DFT results

compound  symmetry  method  result
Ag5AlAu6  Cmmm, No. 65  r2SCAN  atomic volume 17 Å³ per atom
Ni3Sn  Pmmn, No. 59  r2SCAN  real part of the dielectric function at 633 nm -6.8; imaginary relative permittivity (2nk) at 633 nm 15